First-principles data

When monoclinic ordered MgBe$_{3}$Te$_{1.5}$Se$_{2.5}$ (space group Pm, no. 6) (carriers: holes) is calculated with HSE06 without spin-orbit coupling, at 300 K, the HSE06 hole DOS effective mass without spin-orbit coupling is 0.93 m_0. We ran r²SCAN on trigonal C2 N3 Si1 Zr4 (space group P3m1, no. 156) and found that its volume per atom is 12.1 Å³ per atom. We ran HSE06 on Al2Ge3Se2 (space group R-3m) and found that its computed minimum direct band gap is 1.11 eV. When monoclinic Ce3 Gd1 Mn1 Rb7 S12 (space group C2, no. 5) is calculated with r2SCAN+rVV10 (remark: the magnetic order is undecided), the largest local moment is 6.98 μ_B, the saturation magnetization is 0.21 T and the ferromagnetic stabilization energy relative to the lowest competing magnetic order is 0.0 meV per magnetic atom. When BeSiO3 (space group Ibam) is calculated with PBE0, the volume per atom is 10.6 Å³ per atom. When Ca7PdGa16Se16S16 (space group P2) is calculated with r2SCANh, the volume per atom is 23.8 Å³ per atom. When HfTaBi (space group P4/nmm) is calculated with r²SCAN, the ΔH$_{f}$ is -0.09 eV per atom. When hexagonal Ni1 Pt1(10$\bar{1}$0) (space group P6$_{3}$/mmc, no. 194) is calculated with r²SCAN (remark: on (10−10), O next to Ni, H to Pt), the r²SCAN barrier height E$_{b}$ for dissociative chemisorption of gaseous H$_{2}$O is 0.20 eV, the DFT-r2SCAN reaction barrier for H$_{2}$O dissociation from the adsorbed molecular precursor is 0.83 eV, the r2SCAN saddle-point energy for H$_{2}$O dissociation is 0.2 eV and the r2SCAN dissociative adsorption energy of H$_{2}$O (adjacent fragments) is -0.52 eV. When the (001) surface of calcium ferrite-type MgAl2O4 (space group Pnma) (against: GaN) is calculated with HSE06, as a correction to r2SCAN, the HSE06 ionization potential is 8.42 eV and the E$_{vac}$ − E$_{C}$ (HSE06) is 1.24 eV. We ran HSE06 on monoclinic Al15 As1 O40 Ti8 (space group Pm, no. 6) and found that its D$_{calc}$ is 3.79 g/cm3. We ran r²SCAN on CuSc16Ti14N28 (space group P2/m) and found that its D$_{calc}$ is 4.82 g/cm3, its cohesive energy of the solid is 6.50 eV per atom and its total DOS at the Fermi energy is 0.203 per eV per atom. We ran r²SCAN on rhombohedral Au4 N3 Ti4(0001) (space group R$\bar{3}$m, no. 166) and found that its work function Φ is 4.88 eV. When orthorhombic Co2 Fe1 Si3 (space group Cmmm, no. 65) is calculated with r²SCAN, the D$_{calc}$ is 6.87 g/cm3, the energy relative to competing phases is 104 meV/atom, the cohesive energy of the solid is 5.01 eV per atom and the total DOS at the Fermi energy is 0.23 per eV per atom. When tetragonal Cs1 Nb1 O6 Te1(211) (space group P4$_{1}$22, no. 91) is calculated with r²SCAN (remark: may be polar), the surface energy σ is 1.15 J/m2. When Li on Zn's site in CuZn14Ga4Al5V8N32 (space group P1) is calculated with the study of a defect (r2SCAN, against HSE06's band edges, with one trapped carrier's self-interaction removed), the defect formation enthalpy at mid-gap E$_{F}$ under the growth conditions most favourable to the defect is 0.47 eV. When hexagonal Na1 Rb2 (space group P6$_{3}$/mmc, no. 194) is calculated with r2SCAN+rVV10, the largest local moment is 0.15 μ_B, the saturation magnetization is 0.00 T and the absolute spin polarisation at the Fermi level is 0.00 %.